DFT results

At the r²SCAN level, Al2Ni6Dy3 [No. 229] shows a superconducting transition temperature for μ* = 0.10 without 4f moments of 0.19 K and a superconducting transition temperature for μ* = 0.16 without 4f moments of 0.00 K.
At the r²SCAN level, SnPtTb [No. 62] shows a superconducting transition temperature for μ* = 0.10 without 4f moments of 0.93 K and a superconducting transition temperature for μ* = 0.16 without 4f moments of 0.23 K.
According to r²SCAN, Zn12Tm [No. 139] has a superconducting transition temperature for μ* = 0.10 without 4f moments of 0.00 K and a superconducting transition temperature for μ* = 0.16 without 4f moments of 0.00 K.
At the r²SCAN level, Mg3Pr [No. 225] shows a superconducting transition temperature for μ* = 0.10 without 4f moments of 0.00 K and a superconducting transition temperature for μ* = 0.16 without 4f moments of 0.00 K.
At the r²SCAN level, Rh7Er4Sb6 [No. 229] shows a superconducting transition temperature for μ* = 0.10 without 4f moments of 1.2 K and a superconducting transition temperature for μ* = 0.16 without 4f moments of 0.28 K.
At the r²SCAN level, TlPdTb [No. 189] shows a superconducting transition temperature for μ* = 0.10 without 4f moments of 3.4 K and a superconducting transition temperature for μ* = 0.16 without 4f moments of 1.8 K.
According to r²SCAN, SnPd2Tm [No. 225] has a superconducting transition temperature for μ* = 0.10 without 4f moments of 4.7 K and a superconducting transition temperature for μ* = 0.16 without 4f moments of 3.1 K.
According to r²SCAN, InPr2Ge2 [No. 127] has a superconducting transition temperature for μ* = 0.10 without 4f moments of 1.6 K and a superconducting transition temperature for μ* = 0.16 without 4f moments of 0.48 K.
At the r²SCAN level, DyCuGe [P63mc] shows a superconducting transition temperature for μ* = 0.10 without 4f moments of 0.00 K and a superconducting transition temperature for μ* = 0.16 without 4f moments of 0.00 K.
At the r²SCAN level, GaNiPr [No. 62] shows a superconducting transition temperature for μ* = 0.10 without 4f moments of 2.2 K and a superconducting transition temperature for μ* = 0.16 without 4f moments of 0.83 K.
At the r²SCAN level, Os2ErSi2 [No. 139] shows a superconducting transition temperature for μ* = 0.10 without 4f moments of 0.37 K and a superconducting transition temperature for μ* = 0.16 without 4f moments of 0.00 K.
At the r²SCAN level, Al7Au3Tm [No. 167] shows a superconducting transition temperature for μ* = 0.10 without 4f moments of 0.00 K and a superconducting transition temperature for μ* = 0.16 without 4f moments of 0.00 K.
At the r²SCAN level, Rh2DySi2 [No. 139] shows a superconducting transition temperature for μ* = 0.10 without 4f moments of 0.28 K and a superconducting transition temperature for μ* = 0.16 without 4f moments of 0.00 K.
According to r²SCAN, TmIrSn [P-62m] has a superconducting transition temperature for μ* = 0.10 without 4f moments of 2.3 K and a superconducting transition temperature for μ* = 0.16 without 4f moments of 0.97 K.
At the r²SCAN level, Rh2Sm3 [No. 148] shows a superconducting transition temperature for μ* = 0.10 without 4f moments of 1.3 K and a superconducting transition temperature for μ* = 0.16 without 4f moments of 0.45 K.
At the r²SCAN level, PbCuDy [No. 186] shows a superconducting transition temperature for μ* = 0.10 without 4f moments of 0.00 K and a superconducting transition temperature for μ* = 0.16 without 4f moments of 0.00 K.
According to r²SCAN, SnAu2Tm2 [No. 136] has a superconducting transition temperature for μ* = 0.10 without 4f moments of 0.38 K and a superconducting transition temperature for μ* = 0.16 without 4f moments of 0.00 K.
At the r²SCAN level, Al3CuNd [No. 107] shows a superconducting transition temperature for μ* = 0.10 without 4f moments of 0.00 K and a superconducting transition temperature for μ* = 0.16 without 4f moments of 0.00 K.
At the r²SCAN level, AlPdEr [No. 62] shows a superconducting transition temperature for μ* = 0.10 without 4f moments of 0.12 K and a superconducting transition temperature for μ* = 0.16 without 4f moments of 0.00 K.
At the r²SCAN level, Rh3PrC [No. 221] shows a superconducting transition temperature for μ* = 0.10 without 4f moments of 0.00 K and a superconducting transition temperature for μ* = 0.16 without 4f moments of 0.00 K.
According to r²SCAN, PdNdGe2 [No. 63] has a superconducting transition temperature for μ* = 0.10 without 4f moments of 1.9 K and a superconducting transition temperature for μ* = 0.16 without 4f moments of 0.65 K.
At the r²SCAN level, Er2Mg3Ru [P4/mmm] shows a superconducting transition temperature for μ* = 0.10 without 4f moments of 0.00 K and a superconducting transition temperature for μ* = 0.16 without 4f moments of 0.00 K.
According to r²SCAN, SmZn5 [P6/mmm] has a superconducting transition temperature for μ* = 0.10 without 4f moments of 1.0 K and a superconducting transition temperature for μ* = 0.16 without 4f moments of 0.25 K.
At the r²SCAN level, HgTb [No. 221] shows a superconducting transition temperature for μ* = 0.10 without 4f moments of 2.1 K and a superconducting transition temperature for μ* = 0.16 without 4f moments of 1.0 K.
At the r²SCAN level, ErZn12 [I4/mmm] shows a superconducting transition temperature for μ* = 0.10 without 4f moments of 0.00 K and a superconducting transition temperature for μ* = 0.16 without 4f moments of 0.00 K.
At the r²SCAN level, Sm2Li2Ge3 [No. 63] shows a superconducting transition temperature for μ* = 0.10 without 4f moments of 0.00 K and a superconducting transition temperature for μ* = 0.16 without 4f moments of 0.00 K.
At the r²SCAN level, HoRh2Ge2 [I4/mmm] shows a superconducting transition temperature for μ* = 0.10 without 4f moments of 0.92 K and a superconducting transition temperature for μ* = 0.16 without 4f moments of 0.16 K.
According to r²SCAN, C14 Laves phase DyMg2 [P63/mmc] has a superconducting transition temperature for μ* = 0.10 without 4f moments of 0.69 K and a superconducting transition temperature for μ* = 0.16 without 4f moments of 0.14 K.
At the r²SCAN level, B2 ZnHo shows a superconducting transition temperature for μ* = 0.10 without 4f moments of 3.4 K and a superconducting transition temperature for μ* = 0.16 without 4f moments of 1.6 K.
According to r²SCAN, RuDyAsO [No. 129] has a superconducting transition temperature for μ* = 0.10 without 4f moments of 0.00 K and a superconducting transition temperature for μ* = 0.16 without 4f moments of 0.00 K.
At the r²SCAN level, Mo2Ho2C3 [No. 12] shows a superconducting transition temperature for μ* = 0.10 without 4f moments of 2.5 K and a superconducting transition temperature for μ* = 0.16 without 4f moments of 0.62 K.
According to r²SCAN, SnCuSm [No. 186] has a superconducting transition temperature for μ* = 0.10 without 4f moments of 0.00 K and a superconducting transition temperature for μ* = 0.16 without 4f moments of 0.00 K.